Simulation summary

According to DFT (r2SCAN), a tetragonal ordered ZnSn0.5Si0.5As2(100) slab (space group I-42m, #121) (5.7 Å film) has a conduction band minimum below the vacuum level of 4.92 eV.
At the DFT (r2SCAN) level, an orthorhombic Br2 Cl2 Cu1 Rb2(001) slab (space group Cmce, #64) (3.6 Å film) shows a highest spin magnetic moment among all atomic sites of 0.509 μ_B.
At the PBEsol+D3(BJ) level, BaAg3In4 (space group P4/mmm) shows a mean density of states in a window of roughly ±0.4 eV centred on E_F of 0.444 states/eV per atom.
According to DFT (r2SCAN), a hexagonal Ga1 Hf2 Mn3(10-10) slab (space group P63/mmc, #194) (4.2 Å film) has a magnetic moment of 1.49 Bohr magnetons per atom.
At the r²SCAN0 level, As substituting for Se (site 5 of 8) in Ga3AlSe4 (space group P3m1) (1 in 24) shows a theoretical largest energy gap near the Fermi level of 0.912 eV and a theoretical ε(lowest unoccupied) − ε(highest occupied) of 0.000 eV.
According to PBEsol+U, K2NaFeF6 (space group Fm-3m) has a theoretical largest energy gap near the Fermi level of 3.652 eV and a theoretical ε(lowest unoccupied) − ε(highest occupied) of 3.652 eV.
According to HSEsol, a monoclinic Cu5 Rh2(100) slab (space group C2/c, #15) (11.4 Å film) has a mean density of states in a window of roughly ±0.2 eV centred on E_F of 0.432 states/eV per atom.
At the optPBE-vdW level, a nickel substitutional on silicon in D03 triiron silicide (1 in 8) (remark: doubtful: it includes the strain energy of another functional's geometry) shows a substitution energy E_sub of 1.69 eV.
At the r²SCAN+D3(BJ) level, monoclinic strontium pyrotantalate (space group C2/m, #12) shows a ΔH_f of -3.23 eV atom⁻¹.
According to AM05, a molybdenum substitutional on tin in cubic tin dioxide (space group Pa-3, #205) (6.25% Mo) (remark: doubtful: the moment doesn't fit the electron count, so bands are partly filled on this k-mesh) has a net spin magnetic moment per cell of 1.037 μ_B and a highest spin magnetic moment among all atomic sites of 0.752 μ_B.
At the MACE-MPA-0 (machine-learned potential) level, rhombohedral Al1 Au2 Ca1 (space group R-3m, #166) shows an elastic stiffness c44 of 24.83 GPa, a Poisson's ratio (Hill) of 0.297, a polycrystalline longitudinal sound velocity of 3.267 km s⁻¹, a shear sound speed (polycrystalline) of 1.756 km s⁻¹ and a Debye characteristic temperature from elastic data of 209.1 K.
At the DFT (PBEsol) level, the (11-20) surface of Y2CuAl3 (space group P3m1) (8.9 Å film) shows a specific surface energy of 1.50 J/m^2.